With r2SCAN+rVV10, we obtain for FrGdS₃Zn (Cmcm, no. 63) a mean spins with what they induce (Gd) of 7 μB. With r2SCAN+U, we obtain for Cu2Mn3Sn(PO4)6 (P1) a hole mass (at 9° from [101]) of 2.3 m_e, a hole mass (at 9° from [110]) of 3.4 m_e and a hole mass (at 9° from [011]) of 6.4 m_e. With r2SCAN meta-GGA, we obtain for BaIn₂Rh₂ (I4/mmm, no. 139) a reflectance (450 nm) of 52 %, a reflectance (550 nm) of 53 %, a reflectance (633 nm) of 53 % and a reflectance (650 nm) of 56 %. Calculations on CoPdV₆ (Pm-3, no. 200) with r2SCAN meta-GGA yield a log moment slope with log volume of 5.76 and a hydrostatic bulk modulus of 210 GPa. Calculations on Ba3Y2UO9 (P-3m1) with r2SCAN shifted to the HSE06 gap yield a refractive index at 589 nm (across c) of 1.99 and a refractive index at 589 nm (along c) of 2.01. With r2SCAN meta-GGA, we obtain for C₃Cu₃Mo₄Y₂ (C2/c, no. 15) a plasma frequency of 2.27 eV, a rms Fermi velocity of 2.38 ×10⁵ m/s, a resistivity times mean free path of 24.4 ×10⁻¹⁶ Ω m², a lowest plasma frequency of 1.85 eV, a highest plasma frequency of 2.49 eV and a resistivity times mean free path along best axis of 20.4 ×10⁻¹⁶ Ω m². With r2SCAN meta-GGA, we obtain for In₂Sn (C2/m, no. 12) a colour CIELAB (L*) of 94, a colour CIELAB (a*) of 0.00, a colour CIELAB (b*) of 0.00 and a colour CIELAB (C*) of 1. Calculations on MnPtTi₂ (P4/mmm, no. 123) with r2SCAN meta-GGA yield an interband ε2 (3 eV) of 13 and an interband ε2 (5 eV) of 12. With r2SCAN meta-GGA, we obtain for Ni₂SeTe (Cm, no. 8) a nearest neighbours (Ni–Se) of 2.26 Å and a nearest neighbours (Ni–Te) of 2.44 Å. Calculations on Cl₇FeTe (P1, no. 1) with r2SCAN + SOC yield a magnetic anisotropy constant of 0.057 MJ/m³ and a magnetic anisotropy energy of 0.090 meV per magnetic atom. With r2SCAN meta-GGA, we obtain for CoRh₂Sc₆ (Fmmm, no. 69) a resistivity times mean free path along worst axis of 25.2 ×10⁻¹⁶ Ω m² and a spin polarisation of current of 67 %. With r2SCAN meta-GGA, we obtain for AsHf₃P₂ (P6₃/mmc, no. 194) a field gradient Vzz (As) of -0.33 ×10²¹ V/m², a field gradient's asymmetry (As) of 0.00, a quadrupole coupling size (As) of 2.50 MHz, a highest NQR line (As) of 1.25 MHz, a field gradient Vzz (P) of 0.42 ×10²¹ V/m² and a field gradient's asymmetry (P) of 0.00.